DFT results

With PBEsol, we obtain for MoPdB₂ [Pnma] a DOS within ~0.4 eV of EF of 0.254 states/eV per atom.

Calculations on PCl2 [P-1] with vdW-DF-C09 yield a calculated bandgap energy of 1.81 eV.

With LAK, we obtain for Ga₂CrTeO₈ [Cmmm] a magnetization M of 0.17 μB per atom.

Calculations on InBAl₂N₄ [P3m1] with HSE06 yield a calculated bandgap energy of 2.27 eV.

With MGGAC, we obtain for In2F3 [C2/m] a calculated Eg (direct) of 2.311 eV.

Calculations on Fe₂Pd₉Bi [I4/mmm] (I4/mmm ordered phase, 67% dissimilar pairs) with SevenNet-l3i5 (machine-learned potential) (remark: not the ground state) yield a bulk modulus B of 180 GPa.

With SevenNet-0 (machine-learned potential), we obtain for LaNi2Al2 [P4/nmm] a heat of formation of -0.58 eV per atom.

Calculations on Sn5Se4Te [I4/mmm] with TPSS yield a cell volume per atom of 28.6 Å³ per atom.

With PBEsol, we obtain for NiPt₄Al₅ [P3m1] a heat of formation of -0.47 eV per atom.

With PBEsol, we obtain for Sc₄Ir₂Tl [R3̄m] a DOS within ~0.2 eV of EF of 0.561 states/eV per atom.

Experimentally, Mo3Al (A15, Pm-3n) has a band gap of 0 eV (a metal, no gap). With HSE06, we obtain for Mo₃Al [Fm3̄m] a calculated bandgap energy of 0.00 eV.

Calculations on CuCoGe [P-62m] with PET-OMat-S (machine-learned potential) yield a cell volume per atom of 12.8 Å³ per atom.